First-principles data

Q: What does r2SCAN give for Mg8Pt2In (C2/m)?
A: The volume-specific absorption cross-section σ$_{abs}$/V of a small sphere in H₂O (400–700 nm) is 13 μm²/μm³ and the volume-specific absorption cross-section σ$_{abs}$/V of a small sphere in H₂O (700–1350 nm) is 2.7 μm²/μm³.

Task: estimate the r2SCAN result for AgBa$_8$Cu$_2$ (C2/m, monoclinic).
Answer: 5p orbital population per Ba atom (occupied states) 6.0, occupied Ba 5p band center relative to the Fermi level -14.72 eV, 3d orbital population per Cu atom (occupied states) 9.9, occupied Cu 3d band center relative to the Fermi level -3.00 eV, 4d orbital population per Ag atom (occupied states) 9.9 and occupied Ag 4d band center relative to the Fermi level -5.20 eV

Q: What does HSE06 give for BaGeSi (P2$_1$3, cubic)?
A: The theoretical bandgap is 0.4 eV.

Task: estimate the r2SCAN result for AgPt$_3$Zr$_8$ (P4/mmm, tetragonal).
Answer: unscreened intraband plasma energy 4.10 eV, minimum unscreened ħω_p over polarizations 2.95 eV, ħω of the lowest plasmon 13.17 eV, plasmonic figure of merit −ε′/ε″ at 633 nm 0.13, opaque-surface solar absorptance α$_{sol}$ 38 % and daylight transmittance of a 10 nm film 18 %

Task: estimate the r2SCAN result for Rh$_7$Si$_6$Zr$_4$ (Im-3m, cubic).
Answer: ε′(633 nm) 6.9 and dielectric loss factor ε″ at 633 nm wavelength 24

Q: What does r²SCAN+U+rVV10 give for CsMnBr3 (P63/mmc)?
A: The bulk modulus K is 19 GPa.

Q: What does r2SCAN give for F$_8$K$_2$Pt (C2/m, monoclinic)?
A: The theoretical bandgap is 0.3 eV.

Task: estimate the r2SCAN result for Ag$_2$La$_3$Rh$_2$Si$_4$ (Immm, orthorhombic).
Answer: Fermi-level density of states 0.59 per eV per atom

Task: estimate the r²SCAN+rVV10 result for C$_6$H$_4$Br$_2$S (P2$_1$/c, monoclinic).
Answer: energy spacing of the two uppermost valence bands 0.00 eV

Task: estimate the r2SCAN result for LuMo$_6$Se$_8$ Chevrel phase.
Answer: volume-specific absorption cross-section σ$_{abs}$/V of a small sphere in H₂O (400–700 nm) 7.0 μm²/μm³ and volume-specific absorption cross-section σ$_{abs}$/V of a small sphere in H₂O (700–1350 nm) 1.3 μm²/μm³

Task: estimate the r2SCAN result for CaPdZn (Pnma, orthorhombic) (remark: metallic, and in good metals electrons carry most of the heat).
Answer: ratio of bulk modulus to shear modulus 2.85, speed of longitudinal sound waves 4.23 km s⁻¹, speed of sound (transverse waves) 2.07 km s⁻¹, Debye sound velocity v$_D$ 2.32 km s⁻¹, θ$_D$ 255 K and minimum lattice thermal conductivity κ$_{min}$ 0.63 W/(m K)

Q: What does r2SCAN give for RuTi$_5$ (P4/mmm, tetragonal)?
A: The minimum titanium–ruthenium bond distance d$_{min}$ is 2.64 Å and the smallest titanium–titanium separation d$_{min}$ is 2.83 Å.